{"formula": "ordered GeSe0.75S0.25", "sg": "P-1", "case": "B substituting for S (B_{S}), ordered alloy", "xc": "DD-RSH-CAM", "B–Ge nearest-neighbour bond length for charge -3 [Å]": 2.09, "off-centre displacement of the B atom at charge -3 [Å]": 0.22}